Computed values

With r2SCAN+rVV10, we obtain for pyridine adsorbed on Mo(110), with half a layer of O in threefold hollows (2×1) (0.89 intact molecules per nm²) a length of the shortest adsorbate-to-surface N-Mo bond of 2.34 angstrom, a largest adsorption-induced change in C-N bond length of 0.020 angstrom and a largest change in d(C–C) from the free to the adsorbed molecule of -0.011 angstrom.